PBEsol+DMFT predicts that CrFe2Pd2 (I4/mmm) (at 1.5 GPa) has a calculated energy gap of 0.00 eV.
DFT-HSE06 gives cubic MgZr3C (Pm-3m) a calculated energy gap of 0.00 eV.
DFT-HSE06 predicts that tetragonal TaCo2B2 (I4/mmm) has a calculated energy gap of 0.00 eV.
DFT-r2SCAN gives Au2CuAgIn8 (I4/mmm) a calculated energy gap of 0.00 eV.
DFT-HSE06 gives hexagonal ordered Ti0.5Zr0.5B2 (P6/mmm) a calculated energy gap of 0.00 eV.
AM05 predicts that tetragonal LiLa2CuO2Se2 (P-4m2) has a calculated energy gap of 1.87 eV.
DFT-HSE06 predicts that CsRb3Fe2O4 (Amm2) has a calculated energy gap of 1.11 eV.
DFT-HSE06 gives tetragonal ordered TiWGe0.5Si0.5 (P4mm) a calculated energy gap of 0.00 eV.